Relaxed structures from a DFT study of Be on Si's site at the Si core of the 90° Shockley partial in SiC (F-43m)

They can include metastable forms and reference structures, such as a clean host or a free molecule. Learned potentials proposed many of the starting structures, and made any amorphous part.

The defect in the dipole's cell (BeC288Si287, charge +2), relaxed in r2SCAN:
576
Lattice="15.0888 -15.1411 0.0158 16.9147 15.1411 -0.0209 0 0 12.3218" pbc="T T T"
C 12.058 -10.417 0.011
C 17.403 -10.398 0.011
Si 13.839 -9.78 0.01
Si 19.154 -9.743 0.008
C 8.443 -7.888 0.017
C 13.824 -7.884 0.008
C 19.142 -7.872 0.008
Si 15.608 -7.255 0.007
Si 20.91 -7.252 0.007
Si 10.239 -7.247 0.009
C 15.642 -5.364 0.004
C 20.929 -5.38 0.008
Si 22.701 -4.782 0.022
Si 6.619 -4.693 0.01
Si 12.083 -4.723 0.005
Si 17.431 -4.735 0.003
C 22.753 -2.898 0.022
C 27.852 -2.915 0.006
C 6.569 -2.779 0.006
C 12.17 -2.82 0.006
Si 2.886 -2.205 0.005
Si 14.013 -2.207 0.003
C 2.636 -0.314 0.018
C 14.235 -0.315 0.008
Si 6.165 0.4 0.01
C 16.255 2.209 -0.004
C 27.274 2.156 0.004
Si 29.049 2.827 -0.007
C 12.842 4.748 0
C 18.146 4.732 -0.001
C 23.547 4.678 0.027
Si 25.352 5.323 0.004
Si 14.618 5.372 -0.002
Si 19.947 5.352 0.003
C 9.343 7.248 -0.003
C 14.63 7.249 0.003
C 19.968 7.254 0.001
Si 11.106 7.859 0.018
Si 16.399 7.884 -0.003
Si 21.76 7.885 0.006
C 11.085 9.719 0.046
C 16.367 9.772 -0.006
C 21.745 9.796 -0.004
Si 12.832 10.358 0.004
Si 18.132 10.405 -0.01
C 18.043 12.297 -0.017
Si 23.543 2.752 0.063
Si 24.525 -2.321 0.169
C 25.059 -0.499 0.604
C 26.596 -0.493 1.314
Be 8.465 0.595 1.437
C 13.063 -12.937 1.546
Si 14.822 -12.295 1.549
C 14.745 -10.407 1.55
C 20.046 -10.377 1.544
Si 16.509 -9.77 1.549
C 11.13 -7.89 1.55
C 16.494 -7.885 1.546
C 21.781 -7.885 1.546
Si 12.928 -7.259 1.549
Si 18.264 -7.251 1.547
C 12.962 -5.354 1.548
C 18.292 -5.371 1.543
C 7.548 -5.311 1.549
Si 20.067 -4.752 1.546
Si 9.357 -4.673 1.528
Si 14.769 -4.735 1.544
C 20.146 -2.869 1.537
C 14.865 -2.839 1.543
C 9.384 -2.736 1.498
Si 11.263 -2.185 1.524
Si 16.686 -2.21 1.536
C 22.167 -0.382 1.486
C 11.493 -0.283 1.535
C 16.909 -0.322 1.521
Si 13.407 0.35 1.537
Si 18.747 0.31 1.495
Si 30.184 0.311 1.51
Si 3.469 0.351 1.533
C 3.285 2.23 1.534
C 13.598 2.222 1.534
C 18.946 2.197 1.525
C 8.436 2.322 1.506
Si 20.788 2.801 1.53
Si 5.007 2.905 1.506
Si 10.149 2.934 1.534
Si 15.403 2.851 1.534
C 15.479 4.733 1.538
C 20.841 4.705 1.541
C 26.245 4.662 1.539
C 10.215 4.785 1.534
Si 6.709 5.401 1.52
Si 11.979 5.382 1.543
Si 17.267 5.366 1.537
C 22.666 7.245 1.549
C 17.287 7.256 1.538
Si 13.748 7.874 1.545
Si 19.07 7.885 1.538
C 13.718 9.75 1.547
C 19.045 9.784 1.534
Si 15.467 10.395 1.534
Si 20.825 10.418 1.533
C 15.381 12.281 1.522
Si 17.12 12.928 1.521
C 16.909 14.821 1.516
Si 11.132 -9.809 1.553
Si 23.549 -7.287 1.55
Si 7.543 -7.246 1.558
C 23.544 -5.443 1.558
Si 25.294 -4.834 1.624
C 3.838 -2.818 1.55
Si 21.923 -2.271 1.551
Si 26.969 -2.328 1.553
Si 5.623 -2.182 1.553
C 5.376 -0.283 1.555
Si 26.271 2.723 1.551
Si 22.651 5.32 1.566
C 11.988 7.242 1.554
C 25.266 -2.993 1.714
C 24.383 2.105 1.655
Si 23.918 0.231 1.866
C 29.291 -0.336 3.01
C 8.771 -0.236 3.037
Si 21.334 0.267 3.015
Si 27.407 0.264 2.961
Si 7.622 2.94 3.027
C 15.733 -12.927 3.088
Si 17.475 -12.279 3.09
C 12.055 -10.425 3.089
C 17.404 -10.402 3.089
Si 13.836 -9.784 3.088
Si 19.155 -9.759 3.086
C 8.441 -7.892 3.097
C 13.824 -7.889 3.086
C 19.137 -7.891 3.086
Si 15.608 -7.258 3.085
Si 20.898 -7.27 3.085
Si 10.235 -7.242 3.088
C 15.643 -5.367 3.082
C 20.904 -5.416 3.085
C 10.252 -5.311 3.08
Si 22.671 -4.842 3.091
Si 6.644 -4.676 3.092
Si 12.072 -4.71 3.084
Si 17.43 -4.737 3.081
C 22.675 -3.018 3.087
C 27.855 -2.901 3.1
C 12.137 -2.798 3.082
C 17.528 -2.85 3.075
C 6.628 -2.716 3.089
Si 2.884 -2.207 3.085
Si 13.997 -2.202 3.079
Si 19.321 -2.225 3.074
Si 8.514 -2.123 3.06
C 2.666 -0.307 3.079
C 14.207 -0.311 3.076
C 19.533 -0.337 3.051
Si 0.837 0.325 3.068
Si 16.065 0.325 3.065
Si 10.713 0.413 3.078
Si 5.884 0.498 3.099
C 16.257 2.209 3.068
C 21.651 2.154 3.093
C 27.249 2.162 3.063
C 5.87 2.305 3.082
C 10.981 2.262 3.072
Si 18.073 2.838 3.067
Si 29.038 2.817 3.06
Si 12.769 2.868 3.078
C 12.836 4.74 3.083
C 18.148 4.731 3.074
C 23.544 4.676 3.127
C 7.581 4.79 3.073
Si 25.351 5.319 3.086
Si 9.343 5.405 3.073
Si 14.614 5.367 3.08
Si 19.95 5.351 3.08
C 14.628 7.246 3.083
C 9.339 7.253 3.082
C 19.972 7.257 3.078
Si 11.109 7.852 3.1
Si 16.398 7.883 3.079
Si 21.767 7.889 3.084
C 11.094 9.702 3.128
C 16.366 9.772 3.075
C 21.758 9.814 3.075
Si 12.831 10.361 3.092
Si 18.131 10.404 3.072
C 18.042 12.298 3.062
Si 14.473 12.917 3.054
Si 23.531 2.752 3.184
Si 24.357 -2.346 3.266
C 23.841 -0.513 3.73
C 22.299 -0.502 4.401
C 26.739 -0.38 4.546
C 13.05 -12.94 4.621
Si 14.817 -12.3 4.626
C 14.741 -10.411 4.629
C 20.043 -10.372 4.633
Si 11.151 -9.787 4.63
Si 16.507 -9.773 4.629
C 11.141 -7.879 4.625
C 16.491 -7.888 4.626
C 21.78 -7.875 4.628
Si 12.934 -7.252 4.624
Si 18.26 -7.255 4.624
Si 23.549 -7.275 4.639
Si 7.542 -7.249 4.638
C 12.967 -5.351 4.618
C 18.287 -5.377 4.622
C 23.547 -5.425 4.644
C 7.546 -5.316 4.635
Si 20.06 -4.765 4.622
Si 9.357 -4.681 4.631
Si 14.771 -4.732 4.619
C 20.132 -2.892 4.618
C 3.828 -2.827 4.625
C 14.869 -2.839 4.611
C 9.377 -2.74 4.633
Si 21.905 -2.327 4.609
Si 26.964 -2.271 4.63
Si 5.604 -2.191 4.622
Si 11.265 -2.162 4.64
Si 16.686 -2.207 4.612
C 5.318 -0.285 4.634
C 11.494 -0.26 4.644
C 16.903 -0.32 4.601
Si 18.723 0.314 4.592
Si 30.164 0.309 4.568
Si 3.454 0.355 4.625
Si 13.393 0.35 4.625
Si 8.406 0.532 4.607
C 3.279 2.232 4.619
C 13.615 2.225 4.613
C 18.933 2.202 4.61
C 8.448 2.332 4.624
Si 20.768 2.815 4.617
Si 26.342 2.803 4.636
Si 4.998 2.91 4.643
Si 15.412 2.85 4.611
Si 10.214 2.951 4.623
C 15.486 4.736 4.618
C 20.833 4.715 4.624
C 26.281 4.707 4.622
C 10.215 4.792 4.618
Si 22.644 5.331 4.648
Si 6.703 5.412 4.609
Si 11.989 5.388 4.629
Si 17.272 5.365 4.616
C 11.989 7.245 4.638
C 17.289 7.256 4.618
C 22.662 7.25 4.63
Si 13.752 7.875 4.626
Si 19.071 7.882 4.619
C 13.722 9.747 4.626
C 19.043 9.781 4.612
Si 15.469 10.399 4.614
Si 20.821 10.411 4.614
C 15.382 12.289 4.6
Si 17.123 12.931 4.6
C 16.913 14.824 4.58
Si 25.304 -4.821 4.682
C 25.281 -2.971 4.738
C 24.558 2.139 4.74
Si 24.99 0.258 4.952
Si 21.505 0.259 6.043
C 12.179 -2.82 6.146
Si 8.326 -2.177 6.137
Si 14.021 -2.199 6.15
Si 19.331 -2.22 6.148
C 7.81 -0.306 6.104
C 14.261 -0.312 6.136
C 19.616 -0.338 6.094
C 29.376 -0.338 6.124
Si 16.073 0.325 6.137
Si 27.574 0.263 6.079
C 21.683 2.156 6.134
Si 18.072 2.843 6.15
C 7.58 4.807 6.148
C 18.049 12.302 6.144
Si 14.48 12.909 6.142
C 15.726 -12.927 6.167
Si 17.468 -12.281 6.177
C 12.059 -10.418 6.172
C 17.403 -10.398 6.169
Si 13.839 -9.78 6.171
Si 19.152 -9.741 6.168
C 8.443 -7.89 6.179
C 13.825 -7.884 6.166
C 19.141 -7.871 6.164
Si 10.241 -7.251 6.167
Si 15.608 -7.255 6.166
Si 20.907 -7.246 6.166
C 15.642 -5.363 6.162
C 20.927 -5.376 6.167
C 10.269 -5.335 6.155
Si 22.701 -4.78 6.182
Si 6.603 -4.716 6.175
Si 12.085 -4.721 6.157
Si 17.43 -4.734 6.161
C 22.753 -2.897 6.182
C 27.853 -2.912 6.167
C 6.533 -2.815 6.173
C 17.529 -2.844 6.154
Si 2.894 -2.205 6.172
C 2.68 -0.309 6.174
Si 0.837 0.325 6.153
Si 6.064 0.379 6.215
C 16.265 2.211 6.151
C 27.275 2.156 6.165
C 5.885 2.26 6.166
C 11.074 2.364 6.161
Si 23.542 2.752 6.224
Si 29.051 2.827 6.154
Si 12.829 2.913 6.162
Si 7.586 2.968 6.159
C 18.148 4.732 6.158
C 23.547 4.677 6.188
C 12.868 4.774 6.166
Si 25.351 5.322 6.165
Si 9.346 5.41 6.159
Si 14.633 5.386 6.162
Si 19.947 5.351 6.163
C 9.342 7.255 6.162
C 14.639 7.26 6.165
C 19.966 7.25 6.162
Si 11.108 7.864 6.181
Si 16.405 7.891 6.159
Si 21.756 7.877 6.167
C 11.086 9.722 6.208
C 16.371 9.779 6.155
C 21.734 9.783 6.158
Si 12.833 10.361 6.165
Si 18.135 10.409 6.154
Si 24.525 -2.32 6.33
Si 10.905 0.526 6.277
C 25.059 -0.498 6.766
Si 8.806 0.529 7.414
C 26.596 -0.492 7.475
C 9.415 -2.745 7.629
C 22.164 -0.381 7.646
C 13.065 -12.936 7.706
Si 14.824 -12.296 7.712
C 14.745 -10.407 7.71
C 20.035 -10.363 7.699
Si 11.133 -9.81 7.713
Si 16.51 -9.77 7.711
C 11.131 -7.892 7.709
C 16.494 -7.884 7.706
C 21.776 -7.87 7.704
Si 12.93 -7.258 7.707
Si 23.547 -7.28 7.714
Si 7.545 -7.244 7.721
Si 18.263 -7.249 7.706
C 12.964 -5.354 7.703
C 18.291 -5.368 7.703
C 23.544 -5.437 7.72
C 7.553 -5.306 7.71
Si 9.37 -4.681 7.679
Si 14.769 -4.731 7.702
Si 20.066 -4.749 7.706
C 20.144 -2.866 7.698
C 3.838 -2.818 7.718
C 14.869 -2.835 7.697
Si 21.921 -2.27 7.712
Si 26.97 -2.326 7.714
Si 5.616 -2.155 7.735
Si 11.331 -2.162 7.677
Si 16.689 -2.205 7.693
C 11.74 -0.299 7.716
C 16.916 -0.317 7.674
Si 3.499 0.347 7.734
Si 13.492 0.335 7.697
Si 18.749 0.312 7.652
Si 30.191 0.313 7.669
C 3.27 2.228 7.698
C 13.644 2.222 7.696
C 18.95 2.199 7.685
C 8.454 2.336 7.662
Si 26.272 2.723 7.712
Si 20.79 2.802 7.691
Si 4.983 2.914 7.696
Si 15.425 2.854 7.696
Si 10.207 2.969 7.694
C 15.493 4.739 7.7
C 20.842 4.707 7.702
C 26.245 4.662 7.7
C 10.222 4.809 7.704
Si 22.653 5.322 7.727
Si 6.694 5.422 7.684
Si 11.994 5.395 7.705
Si 17.275 5.37 7.699
C 22.667 7.247 7.71
C 11.992 7.252 7.717
C 17.292 7.26 7.7
Si 13.753 7.881 7.707
Si 19.073 7.888 7.7
C 13.721 9.755 7.708
C 19.047 9.786 7.696
Si 15.47 10.399 7.696
Si 20.826 10.422 7.698
C 15.385 12.285 7.683
Si 17.125 12.93 7.684
C 16.924 14.823 7.674
Si 25.295 -4.83 7.786
C 5.343 -0.261 7.782
C 24.382 2.105 7.816
C 25.266 -2.99 7.875
Si 23.917 0.232 8.027
C 9.125 -0.281 9.078
Si 27.409 0.265 9.121
Si 13.837 -9.784 9.249
Si 19.152 -9.754 9.25
C 13.824 -7.887 9.247
C 19.134 -7.885 9.247
Si 15.608 -7.256 9.247
Si 20.896 -7.264 9.247
Si 10.238 -7.242 9.248
C 15.642 -5.364 9.243
C 20.903 -5.411 9.247
C 10.259 -5.312 9.237
Si 12.081 -4.715 9.243
Si 17.429 -4.735 9.243
C 22.674 -3.015 9.248
C 12.163 -2.811 9.243
C 17.525 -2.846 9.238
Si 14.02 -2.198 9.241
Si 19.32 -2.223 9.236
Si 8.607 -2.115 9.202
C 19.53 -0.334 9.214
C 29.294 -0.335 9.168
Si 0.844 0.324 9.236
Si 16.096 0.325 9.236
Si 21.332 0.269 9.177
Si 10.881 0.355 9.219
C 11.018 2.242 9.217
C 16.274 2.212 9.236
C 27.25 2.162 9.224
C 5.833 2.351 9.236
Si 18.081 2.842 9.231
Si 29.039 2.817 9.221
Si 12.791 2.866 9.228
Si 7.574 2.975 9.2
C 12.846 4.741 9.241
C 18.154 4.735 9.237
C 7.579 4.819 9.213
Si 25.352 5.32 9.248
Si 9.342 5.418 9.237
Si 14.62 5.369 9.239
Si 19.955 5.356 9.242
C 14.631 7.248 9.244
C 9.34 7.264 9.245
C 19.978 7.263 9.24
Si 16.4 7.885 9.24
Si 21.773 7.898 9.246
C 16.367 9.773 9.236
C 21.77 9.826 9.237
Si 18.132 10.406 9.234
C 18.041 12.297 9.226
Si 14.474 12.918 9.215
C 15.728 -12.927 9.252
Si 17.472 -12.284 9.259
C 12.055 -10.424 9.251
C 17.402 -10.402 9.252
C 8.443 -7.89 9.258
Si 22.67 -4.839 9.253
Si 6.659 -4.649 9.255
C 27.856 -2.899 9.261
C 6.662 -2.672 9.254
Si 2.883 -2.202 9.252
C 2.66 -0.307 9.259
C 14.281 -0.31 9.252
C 21.651 2.155 9.255
Si 23.531 2.754 9.345
C 23.544 4.678 9.289
Si 11.11 7.857 9.262
C 11.095 9.706 9.289
Si 12.832 10.363 9.254
Si 24.357 -2.344 9.427
Si 6.058 0.506 9.377
C 23.84 -0.512 9.891
Si 8.167 0.533 10.437
C 22.298 -0.501 10.563
C 26.74 -0.38 10.706
Si 30.162 0.309 10.729
C 8.435 2.347 10.715
Si 10.175 2.924 10.735
C 16.903 14.823 10.742
C 13.048 -12.939 10.783
Si 14.815 -12.3 10.789
C 14.74 -10.41 10.791
C 20.038 -10.361 10.798
Si 11.151 -9.786 10.792
Si 16.507 -9.772 10.79
C 11.14 -7.876 10.788
C 16.491 -7.887 10.788
C 21.78 -7.872 10.787
Si 12.934 -7.252 10.787
Si 18.26 -7.254 10.787
Si 23.549 -7.273 10.801
Si 7.545 -7.241 10.799
C 12.967 -5.351 10.784
C 18.286 -5.376 10.785
C 23.546 -5.422 10.805
C 7.556 -5.304 10.794
Si 20.06 -4.764 10.785
Si 25.304 -4.82 10.844
Si 9.368 -4.675 10.79
Si 14.771 -4.732 10.784
C 20.131 -2.891 10.78
C 3.833 -2.827 10.785
C 14.87 -2.838 10.784
C 9.416 -2.745 10.791
Si 21.904 -2.327 10.771
Si 26.964 -2.27 10.791
Si 11.294 -2.185 10.795
Si 16.689 -2.206 10.78
Si 5.607 -2.15 10.793
C 11.583 -0.291 10.804
C 16.91 -0.319 10.781
Si 3.467 0.341 10.814
Si 13.45 0.346 10.785
Si 18.728 0.315 10.763
C 3.274 2.229 10.788
C 13.618 2.221 10.778
C 18.936 2.204 10.776
Si 20.77 2.817 10.78
Si 26.343 2.803 10.797
Si 4.992 2.918 10.785
Si 15.416 2.852 10.774
C 15.486 4.735 10.78
C 20.835 4.718 10.787
C 26.281 4.707 10.783
C 10.216 4.777 10.767
Si 22.646 5.335 10.809
Si 6.702 5.413 10.767
Si 11.981 5.38 10.78
Si 17.272 5.366 10.778
C 11.988 7.24 10.797
C 17.29 7.256 10.779
C 22.666 7.256 10.791
Si 13.749 7.871 10.785
Si 19.073 7.885 10.78
C 13.721 9.744 10.787
C 19.046 9.782 10.774
Si 15.467 10.397 10.775
Si 20.826 10.42 10.774
C 15.379 12.287 10.762
Si 17.119 12.93 10.761
C 25.281 -2.97 10.899
C 5.247 -0.279 10.864
C 24.559 2.14 10.901
Si 24.99 0.259 11.112
C 8.123 -0.23 12.183
Si 21.507 0.259 12.207
Si 27.573 0.263 12.241
C 15.724 -12.927 12.332
Si 17.468 -12.28 12.331
C 10.265 -5.328 12.324
C 17.53 -2.846 12.32
Si 19.332 -2.222 12.312
Si 8.38 -2.11 12.285
C 19.619 -0.339 12.261
C 29.372 -0.34 12.286
Si 0.819 0.323 12.318
Si 16.067 0.323 12.316
Si 10.913 0.489 12.302
C 21.684 2.156 12.296
C 5.9 2.265 12.308
C 10.995 2.299 12.302
Si 18.069 2.842 12.314
Si 7.617 2.942 12.298
Si 12.791 2.888 12.311
C 7.584 4.797 12.297
Si 9.345 5.398 12.31
Si 14.478 12.908 12.302
